Simulation summary

Compound & Symmetry & Theory & DOS within ~0.2 eV of E$_F$ [states/eV per atom] & Spin polarization around the Fermi energy [%] & Highest spin moment of any atom [μB] \\
\hline
Fe4Ni & I4/mmm & DFT-PBEsol & 0.961 & -60.82 & 2.764 \\